1. Pd₄Au₃Ag₂In₃ [Imm2, No. 44]: PBE average volume per atom 17.7 Å³/atom
2. ordered PdGe₀.₅Si₀.₅ [Pmc2₁, No. 26]: PBE average volume per atom 16.0 Å³/atom
3. Zr4Si5Ge3 [Cm]: PW91 average volume per atom 17.6 Å³/atom
4. ordered Mg₀.₂₅Zn₀.₇₅Cl₂ [P1, No. 1]: SevenNet-l3i5 (machine-learned potential) average volume per atom 30.6 Å³/atom
5. LaRuSi₃ [I4mm, No. 107]: PET-OMAD-S (machine-learned potential) average volume per atom 17.6 Å³/atom
6. HfTiN [Cmmm]: PBEsol average volume per atom 13.5 Å³/atom
7. YSc2AlN4 [P2/m]: PBEsol average volume per atom 11.4 Å³/atom
8. ordered ZrSi₀.₅Ge₀.₅O₄ [I-4, No. 82]: PET-OMat-S (machine-learned potential) average volume per atom 10.4 Å³/atom